According to GFN1-xTB (tight binding), GaIn2N3 in P-3m1, trigonal (biaxially strained by +0.75% in the (10-10) plane) (remark: without LO-TO splitting) has a highest Γ-point phonon frequency of 347 cm⁻¹.
At the DFT-PBEsol level, spinel Hf3N4 (remark: without LO-TO splitting) shows a highest Γ-point phonon frequency of 805 cm⁻¹.